Simulation summary

Formula & System & Method & Remark & ²⁹Si Fermi contact term [MHz] & Axial component b of the ²⁹Si hyperfine tensor (A∥ = a + 2b) [MHz] \\
\hline
Si & nitrogen-platinum pair ($\mathrm{N_{Si}}$–$\mathrm{Pt_{Si}}$), charge 0, spin 1/2, about C1 symmetry, nucleus: Si with 4 Si at 2.35 to 2.38 Å, 3.81 Å from the atom with the most spin & r2SCAN on HSE06 geometries & this charge is never the stable one; the isotropic part lacks core polarization & -38.6 & -4.06 \\